Calculated properties

a CoLaN3(100) slab [P-1] (16.2 Å film) was studied in r2SCAN meta-GGA, where its E_surf equals 0.67 J/m^2.

Within r2SCAN meta-GGA, a neutral In interstitial in MgLa2InN [P4/mmm] (30-atom cell, from the pure elements) is found to have a formation enthalpy of 2.30 eV.

MgPd5Ag4 [P4/mmm] was studied in GGA-PBEsol, where its electronic density of states near the Fermi level (within about 0.2 eV) equals 0.289 states/eV per atom, its Hill shear modulus equals 36.32 GPa, its Hill-averaged Young's modulus equals 100.4 GPa, its single-crystal elastic constant C11 equals 150.4 GPa, its single-crystal elastic constant C12 equals 136.9 GPa and its single-crystal elastic constant C13 equals 139.6 GPa.

S4Se2TiZr2 [Cm] was studied in DFT-LDA (remark: doubtful: the gap is so narrow that the bands may be inverted), where its hole effective mass (harmonic mean over directions) equals 0.246 m_e.

Pt substituting for Cu in delafossite LaCuO2 [R-3m] (1 in 8) was studied in GGA-PBEsol, where its unit cell dimension a equals 3.838 Å, its unit-cell parameter c equals 16.77 Å, its ⟨d⟩ from the doped site to its 2 NNs equals 1.913 Å and its relative change in volume per atom equals 0.625 %.

Within PBEsol+DMFT, Fe3IrSc2 [R-3m] is found to have a highest long-lived on-site d-electron moment in the paramagnetic (PM) phase of 1.386 μ_B and a max. d-shell μ_inst of 2.196 μ_B.

Within HSE06 hybrid DFT, a Cu8In(100) slab [I4/mmm] (7.8 Å film) is found to have a calculated bandgap of 0.00 eV.

A rhenium dopant on a germanium site (Re_Ge) in chalcopyrite cadmium germanium arsenide (1 in 8) was studied in AM05 (remark: doubtful), where its total magnetization of the cell equals 0.116 μ_B and its maximum local spin moment equals 0.050 μ_B.

Within HSE12s, an Au5GeZn4(101) slab [P4/mmm] (12.5 Å film) is found to have a calculated bandgap of 0.00 eV.

ordered Ta0.5Nb0.5Co2 [P-6m2] was studied in r2SCAN meta-GGA, where its electronic density of states near the Fermi level (within about 0.4 eV) equals 1.177 states/eV per atom, its spin polarisation near the Fermi level equals -17.32 % and its maximum local spin moment equals 1.775 μ_B.

The neutral oxygen interstitial (O_i) in Cu6Pt [R-3] (28-atom cell) was studied in r2SCAN meta-GGA, where its electronic density of states near the Fermi level (within about 0.4 eV) equals 0.293 states/eV per atom.

Within HISS, Sn2Ta [P3112] is found to have an electronic density of states near the Fermi level (within about 0.4 eV) of 0.323 states/eV per atom.

A tantalum dopant on a molybdenum site (Ta_Mo) in ordered W0.75Mo0.25SeTe [P-6m2] (1 in 4) was studied in vdW-DF3-opt2, where its calculated energy gap between occupied and unoccupied states equals 0.000 eV.

a Cu2NiTi(100) slab [P4/nmm] (9.2 Å film) was studied in GGA-PBEsol, where its work function equals 4.16 eV.

Within rMS-RPBEl, Ga5Ru6Ta [Cmmm] is found to have an electronic density of states near the Fermi level (within about 0.4 eV) of 0.638 states/eV per atom.

Within r²SCAN+SOC, a silicon dopant on an arsenic site (Si_As) (site 2 of 4) in Al4As4Ga3N3 [Imm2] (12.5% Si) is found to have an electronic density of states near the Fermi level (within about 0.4 eV) of 0.113 states/eV per atom.

A phosphorus dopant on a silicon site (P_Si) (site 10 of 11) in ordered Sn1.5Si5.5C [P3m1] (9.09% P) was studied in r2SCAN meta-GGA, where its unit cell dimension a equals 3.827 Å, its unit-cell parameter c equals 25.06 Å, its ⟨d⟩ from the doped site to its 4 NNs equals 2.376 Å and its relative change in volume per atom equals -0.458 %.

A chlorine dopant on an oxygen site (Cl_O) (next to 6 Cd) in ordered Cd0.8Hg0.2O [C2/m] (1 in 15) was studied in DFT-LDA, where its electronic density of states near the Fermi level (within about 0.4 eV) equals 0.046 states/eV per atom.

Within GGA-PBEsol, ordered In0.75Ga0.25P0.5Sb0.5 [R3m] is found to have an electronic density of states near the Fermi level (within about 0.4 eV) of 0.050 states/eV per atom.

CsHg2Se3TeTl [P1] was studied in GGA-PBEsol, where its polycrystalline longitudinal sound velocity equals 1.889 km/s, its transverse acoustic velocity vT in polycrystalline form equals 1.037 km/s and its Debye temperature ΘD from the average sound velocity equals 105.2 K.

A neutral Ti vacancy (next to 2 Al and 10 Ti) in Ti7Al [Fm-3m] (32-atom cell, Ti-rich) was studied in HSE06 hybrid DFT (remark: doubtful: it includes the strain energy of another functional's geometry), where its formation enthalpy equals 2.22 eV.

NbMo4Cr [P4/mmm] was studied in HSE06 hybrid DFT, where its calculated bandgap equals 0.00 eV.

A neutral Ca-on-In antisite in CaInAlS4 [Cmcm] (28-atom cell, from the pure elements) was studied in GGA-PBEsol, where its formation enthalpy equals -1.56 eV.

Within PET-OMat-S (machine-learned potential), a neutral silicon monovacancy (V_Si) (site 4 of 6) in ordered Sn0.1Ge0.3Si0.6 [Cm] (30-atom cell, from the pure elements) is found to have a formation enthalpy of 2.81 eV.

A slab cut parallel to the (100) plane of Au3Sn4 (about 8 Å thick (on the ordered crystal's own axes), with Bi for the outermost Sn) was studied in HSE06 hybrid DFT, where its work function equals 4.14 eV.

Within DFT-LDA, FeMn5 [Cmmm] is found to have an electronic density of states near the Fermi level (within about 0.2 eV) of 1.578 states/eV per atom and a maximum local spin moment of 0.000 μ_B.

A neutral oxygen monovacancy (V_O) (6-fold site) in Ca6MoO8 [Fm-3m] (30-atom cell) was studied in GGA-PBEsol, where its electronic density of states near the Fermi level (within about 0.4 eV) equals 0.304 states/eV per atom, its spin polarisation near the Fermi level equals 87.14 %, its total magnetization of the cell equals 4 μ_B and its maximum local spin moment equals 1.234 μ_B.

A neutral chlorine monovacancy (v_Cl) in vanadium(III) chloride (VCl3) [P-31m] (24-atom cell) was studied in rVV10, where its electronic density of states near the Fermi level (within about 0.4 eV) equals 0.610 states/eV per atom, its spin polarisation near the Fermi level equals 99.58 %, its total magnetization of the cell equals 13 μ_B and its maximum local spin moment equals 1.907 μ_B.

Ru3Ta [P63/mmc] was studied in r2SCAN meta-GGA, where its E_form equals -0.19 eV atom⁻¹.

Within vdW-DF3-opt2, the (100) surface of In2Ga3P5 [I-4m2] (4.0 Å film) is found to have an electron affinity (EA) of 3.99 eV.

A phosphorus dopant on an oxygen site (P_O) in ClKO2 [Cmcm] (6.25% P) was studied in HSE06 hybrid DFT, where its calculated energy gap between occupied and unoccupied states equals 2.110 eV, its total magnetization of the cell equals 1 μ_B and its maximum local spin moment equals 0.317 μ_B.

Within HSE06 hybrid DFT, AgCa2In [Fm-3m] is found to have a calculated bandgap of 0.00 eV.